DFT results

We ran r2SCAN+rVV10 on C3H5N7O7 (Pc, no. 7) and found that its CBM effective mass is 16.00 mₑ.

We ran r²SCAN on Nb3 Sn2 V4 (P-3m1, no. 164) and found that its electric field gradient (EFG) V_zz at tin nuclei is -0.61 ×10²¹ V/m² and its η_Q(Sn) is 0.00.